Simulation summary

4H-SiC(000-1)–H (one H per topmost C) after F substitution at 6.1 sites per nm², lateral cell area of 0.98 nm²; r2SCAN+rVV10 (remark: a rebuilt layer, which a real surface needn't reach; on the hexagonally stacked one of this polytype's two terraces); mean Bader charge of added F bonded to 1 Si -0.88 e; mean bonded F-Si interatomic distance, added F attached to 1 Si 1.608 Å